Computed values

[ωB97M-V//ωB97X-D3(BJ)] the gas-phase dissociation Ni(MeCp)H⁺ → Ni(MeCp) + H⁺ (remark: not checked against measurements): E_diss at 0 K = 8.61 eV
[ωB97M-V//ωB97X-D3(BJ)] loss of OH from gas-phase Te(OH)2⁺ to form Te(OH)⁺ (remark: not checked against measurements): E_diss at 0 K = 3.07 eV
[ωB97M-V//ωB97X-D3(BJ)] the gas-phase dissociation WF3(NH2)⁻ → WF2(NH2)⁻ + F (remark: not checked against measurements): E_diss at 0 K = 5.92 eV
[ωB97M-V//ωB97X-D3(BJ)] gas-phase dissociation Ni(OH)(Me-amd)⁻ → Ni(Me-amd)⁻ (rearranged) + OH, Me-amd: N,N'-dimethylacetamidinato (remark: not checked against measurements; the double hybrid and the other functionals disagree; spin-contaminated; lacks the spin-orbit correction): E_diss at 0 K = 4.31 eV
[ωB97M-V//ωB97X-D3(BJ)] the gas-phase dissociation CH2FCH2⁺ (rearranged) → CH2FCH⁺ (rearranged) + H, parent molecule: 2-fluoroethyl radical (remark: not checked against measurements): E_diss at 0 K = 3.86 eV
[ωB97M-V//ωB97X-D3(BJ)] the gas-phase dissociation IrH(CO)4⁻ → Ir(CO)4 + H⁻ (remark: not checked against measurements): E_diss at 0 K = 2.92 eV
[ωB97M-V//ωB97X-D3(BJ)] the gas-phase dissociation MoCp2Cl2⁻ (in loosely held pieces) → MoCp2Cl⁻ + Cl (remark: not checked against measurements): E_diss at 0 K = 3.52 eV
[ωB97M-V//ωB97X-D3(BJ)] gas-phase release of a singly charged bromine cation from WOBr⁺ to form WO (remark: not checked against measurements; a ground state's spin is unsure): E_diss at 0 K = 6.99 eV